Compound & Symmetry & System & Functional & Remark & Result & experimental value \\
\hline
stishovite (silicon(IV) oxide) & No. 136 & - & DFT (r2SCAN) & doubtful: it includes the strain energy of another functional's geometry & ΔH$_{f}$ -2.92 eV per atom & formation enthalpy -3.0207 eV/atom (stishovite, 298 K) \\
LaYAlGaO$_{6}$ & No. 146 & (0001)-plane biaxial strain: +3% & DFT (PBE) & - & mean atomic volume 11.9 Å³ per atom & - \\